We ran HSE06 on diffusion of Y-site Ca via Y vacancies in cubic yttrium oxide [Ia-3] (path: the lowest for long-range travel, charge -4) (remark: the pair may not be bound; a rival form or path lies close; not checked against measurements) and found that its lowest eigenvalue of the saddle-point elastic dipole tensor relative to the orientation-averaged ground state (positive for lattice expansion) is -8.4 eV, its intermediate principal value of the saddle-point elastic dipole tensor relative to the orientation-averaged ground state (positive = expansive) is 0.7 eV and its ΔP$_{max}$, largest principal elastic dipole of the transition state after subtracting the orientation-averaged ground-state dipole (positive for dilatation of the crystal) is 5.2 eV. When interstitial Pt diffusion in zinc blende indium phosphide [F-43m] (path: the lowest for long-range travel, charge 0) is calculated with HSE06 (remark: the same calculation in r2SCAN missed its lab check), the lowest eigenvalue of the saddle-point elastic dipole tensor relative to the orientation-averaged ground state (positive for lattice expansion) is -4.0 eV, the intermediate principal value of the saddle-point elastic dipole tensor relative to the orientation-averaged ground state (positive = expansive) is -3.1 eV and the ΔP$_{max}$, largest principal elastic dipole of the transition state after subtracting the orientation-averaged ground-state dipole (positive for dilatation of the crystal) is 3.9 eV. We ran r²SCAN on diffusion of Ge-site Zr via Ge vacancies in argutite (germanium dioxide) (path: the lowest for long-range travel along one line, charge -4) (remark: a rival form or path lies close; not checked against measurements) and found that its lowest eigenvalue of the saddle-point elastic dipole tensor relative to the orientation-averaged ground state (positive for lattice expansion) is -10.5 eV, its intermediate principal value of the saddle-point elastic dipole tensor relative to the orientation-averaged ground state (positive = expansive) is -1.5 eV and its ΔP$_{max}$, largest principal elastic dipole of the transition state after subtracting the orientation-averaged ground-state dipole (positive for dilatation of the crystal) is 25.2 eV.